First-principles data

| crystal | method | remark | thermodynamic threshold (T = 0 K) [eV] |
|---|---|---|---|
| the gas-phase dissociative electron attachment e⁻ + SnCl4(NH3) → SnCl3(NH3) + Cl⁻ | CCSD(T)//ωB97X-D3(BJ) | not checked against measurements | -0.08 |